DFT results

Compound & Symmetry & System & Theory & Remark & Result & experiment \\
\hline
RhCoNb6 & Pm-3 & superlattice with a 1 + 1 repeat & r2SCAN & - & theoretical band gap E_g 0.0 eV & - \\
Cu2NiCo & Imm2 & - & LDA & - & average DOS within approximately ±0.4 eV of the Fermi level 1.077 states/eV per atom; spin polarization ratio near the Fermi energy -56.11 %; maximum atom-resolved spin moment 1.408 μ_B & - \\
In3AgSbAsSe2 & Pm & superlattice with a 2 + 2 repeat & PET-OMAD-S (machine-learned potential) & - & Hill-averaged shear modulus G_H 17.13 GPa; Hill Young's modulus E_H 45.97 GPa; ν_VRH 0.342; v_L (polycrystal) 3.530 km s⁻¹; transverse sound velocity v_t of the polycrystalline aggregate 1.731 km s⁻¹; Debye temperature from elastic wave velocities 187.7 K & - \\
CoMnW4Ti2 & P-4m2 & superlattice with a 1 + 1 repeat & LDA & doubtful: it includes the strain energy of another functional's geometry & formation energy -0.1 eV atom⁻¹ & - \\
SnZr3 & P6_3/mmc & - & optB88-vdW & - & average DOS within approximately ±0.4 eV of the Fermi level 0.998 states/eV per atom & - \\
L12 FePt3 & Pm-3m & - & PBEsol & not the ground state & average DOS within approximately ±0.4 eV of the Fermi level 1.116 states/eV per atom; spin polarization ratio near the Fermi energy -39.78 %; maximum atom-resolved spin moment 3.197 μ_B; MAE (positive for easy axis) 0.000 meV atom⁻¹; MAE per unit volume (positive for easy-axis anisotropy) 0.000 MJ/m³; M_orb for the most magnetic atomic species 0.078 μ_B & ordered moment = 3.3 μB (for Fe); FePt3 (chemically disordered, Fm-3m): magnetic anisotropy constant = 0.006 MJ/m³ (film, uniaxial Ku, disordered by ion irradiation) \\
Ir3Ru3V2 & R-3m & superlattice with a 1 + 1 repeat & WC & - & average DOS within approximately ±0.4 eV of the Fermi level 0.843 states/eV per atom & - \\
PdPtB & Pmn21 & 1 + 1 superlattice & HSE06 & - & average DOS within approximately ±0.4 eV of the Fermi level 0.210 states/eV per atom; Hill-averaged shear modulus G_H 54.63 GPa; Hill Young's modulus E_H 150.7 GPa; highest phonon frequency at q = 0 for the cell used in the calculation 598.6 cm-1; ν_VRH 0.380; v_L (polycrystal) 4.566 km s⁻¹ & - \\
PtMg3 & Pm-3m & - & PBEsol & - & incompressibility 80 GPa & - \\
Ag2ZnGeTe4 & I-4 & - & PET-OMat-S (machine-learned potential) & - & mean atomic volume 32 Å³/atom & - \\
Pt3Al3Co2Rh4 & Cmmm & superlattice with a 2 + 2 repeat & PBEsol & - & average bond length from Pt to its 8 closest atoms 2.708 Å & - \\
CuNi3Ca2SiGe & P3m1 & superlattice with a 1 + 1 repeat & PBEsol & - & incompressibility 81 GPa & - \\
SnFeNbLi & F-43m & - & DD-r2SCANH & - & theoretical band gap E_g 1.0 eV & - \\
AuPdV & Pmmm & superlattice with a 1 + 1 repeat & PBEsol & - & mean atomic volume 15 Å³/atom & - \\
Al2InNAsP & Pc & superlattice with a 2 + 2 repeat & r2SCAN & - & optical reflectance for 589 nm light 25.65 %; 589 nm refractive index 3.028; extinction coefficient at 589 nm 0.256; 193 nm refractive index 1.832; extinction coefficient at 193 nm 2.393 & - \\
NaBC & P6_3/mmc & - & PBEsol & doubtful & hole conductivity effective mass (directional harmonic mean) 0.557 m0 & - \\
NiCuAg2 & Cmm2 & superlattice with a 2 + 2 repeat & PBEsol & - & formation energy 0.1 eV atom⁻¹ & - \\
Zn4S2SeTe & I-4 & - & PBEsol & - & mean atomic volume 22 Å³/atom & - \\
Nb2LaSi2C & P4/mmm & - & TPSS & - & average DOS within approximately ±0.4 eV of the Fermi level 0.555 states/eV per atom & - \\
Au2TiSc & Pmm2 & superlattice with a 1 + 1 repeat & AM05 & - & mean atomic volume 17 Å³/atom & - \\
Zn2Cs2AsP & P-3m1 & superlattice with a 2 + 2 repeat & PBEsol & - & theoretical band gap E_g 0.3 eV & - \\
FeAlLa2O6 & R-3m & superlattice with a 2 + 2 repeat & PBEsol & - & calculated density 6.939 g/cm3; mean nearest-neighbour distance 2.041 Å; lattice constant a 5.365 Å; lattice constant c 26.30 Å; average bond length from Al to its 6 closest atoms 1.878 Å; average bond length from Fe to its 6 closest atoms 1.916 Å & - \\
SrCaO2 & R-3m & 2 + 2 superlattice & GW (G0W0 from r2SCAN) & - & theoretical band gap E_g 5.3 eV & - \\
Cu2ScZrSi2 & P2_1/m & superlattice with a 1 + 1 repeat & PET-OMat-S (machine-learned potential) & - & formation energy -0.7 eV atom⁻¹ & - \\